Computed values

r2SCAN+U predicts that triclinic CaV(BO3)2 (P-1) has a hole mass (at 10° from [111]) of 2.0 m_e, a hole mass (at 9° from [11−1]) of 3.7 m_e and a hole mass (at 20° from [1−1−1]) of 12 m_e.
r2SCAN gives CdUO4 (Cmmm) a hole mass (along c) of 3.3 m_e, a hole mass (along a) of 4.3 m_e and a hole mass (along b) of 6.0 m_e.
r2SCAN+rVV10 predicts that triclinic C20H22N8Pd (P-1) has a hole mass (along a) of 1.5 m_e and a hole mass (normal to the ab plane) of 26 m_e.
r2SCAN+U gives triclinic CuMnO3 (P-1) a hole mass (at 8° from [1−11]) of 1.3 m_e, a hole mass (at 14° from b) of 2.6 m_e and a hole mass (at 6° from [10−1]) of 5.3 m_e.